EuZn₁₁ (No. 141) | r2SCAN meta-GGA | states at the Fermi level per eV per atom of its element (Eu 5d) 0.44 | states at the Fermi level per eV per atom of its element (Eu 4f) 0.47 | states at the Fermi level per eV per atom of its element (Zn 3d) 0.004